Zr2NbN3 (space group P-3m1, #164) by optB88-vdW → D(E) averaged from about 0.2 eV below to about 0.2 eV above E_F 0.356 states/eV per atom
AlN(10-10) slab, 10.8 Å film by HSE06@PBE → calculated E_gap 3.95 eV [measured: bulk AlN (wurtzite, P63mc): band gap = 6.0 eV (300 K)]
beta-MoB(001) slab, 7.7 Å film by r²SCAN → surface energy 3.58 J m⁻²
Al3As2Sb (space group I-4m2) by r²SCAN → harmonic mean of the directional hole effective masses 0.244 m_0